Formula  Space group  Case  Functional  Result
AuInAs2  C2/m, monoclinic  -0.8% biaxial strain in the (001) plane  r2SCAN  volume 22.2 Å³/atom
HgCdAg4Br8  Amm2, orthorhombic  -  r2SCAN  formation energy -0.67 eV/atom